Simulation summary

Within HSE06 hybrid DFT, Ca on Hf's site next to a vacancy of O in monoclinic HfO2 (space group P21/c) (charge +1, spin 1/2, on the O site with 3 Hf at a mean 2.08 Å, about C1 symmetry, nucleus: O with 3 Hf at 2.02 to 2.15 Å, 2.93 Å from the atom with the most spin) (remark: this charge is never the stable one) is found to have a Np↑ − Np↓ in the atom's PAW sphere of 0.021 electrons.